DD-PBE0 on HSE06 geometries gives the (V$_{\mathrm{O}}$ + Mg$_{\mathrm{Zr}}$) complex in m-zirconium dioxide (charge +1, spin 1/2, on the O site with 3 Zr at a mean 2.09 Å, about C1 symmetry, nucleus: Zr with 7 O at 2.09 to 2.34 Å, 3.9 Å from the atom with the most spin) (remark: this charge is never the stable one; the sign means little, as η is near 1) a ⁹¹Zr quadrupole coupling constant C$_{Q}$ of -32.6 MHz.
HSE06 gives the (H$_{\mathrm{i}}$ + Y$_{\mathrm{Hf}}$) complex in HZO (Pc, #7) (polar orthorhombic phase, Hf and Zr in alternate (001) planes, charge +1, spin 1/2, about C1 symmetry, nucleus: Zr with 7 O at 2.09 to 2.27 Å, 2.11 Å from the atom with the most spin) a ⁹¹Zr quadrupole coupling constant C$_{Q}$ of -19.7 MHz, an asymmetry parameter η of 0.53, a N↑ − N↓ in the atom's Voronoi cell of -0.010 electrons, a l = 0 projected spin population in the atom's PAW sphere of -0.002 electrons, a p-orbital spin population in the atom's PAW sphere of -0.001 electrons and a d-projected spin magnetization within the atom's PAW sphere of -0.008 electrons.